Calculated properties

r2SCAN+rVV10 run on Ca2InBi3 (space group C2/c) finished: Vzz(Ca) = -1.23 ×10²¹ V/m², calcium electric field gradient (EFG) asymmetry parameter = 0.54, size of the Ca NMR quadrupolar coupling CQ = 1.21 MHz, highest Ca NQR frequency = 0.252 MHz, Vzz(In) = 8.01 ×10²¹ V/m², indium electric field gradient (EFG) asymmetry parameter = 0.48